Calculated properties

According to optB88-vdW, MnP-type platinum silicide has an average DOS within approximately ±0.4 eV of the Fermi level of 0.239 states/eV per atom.
At the HSEsol level, the (10-10) facet of lonsdaleite (carbon) (P63/mmc) (H-terminated 10.8 Å slab) shows an ionization energy of 3.60 eV.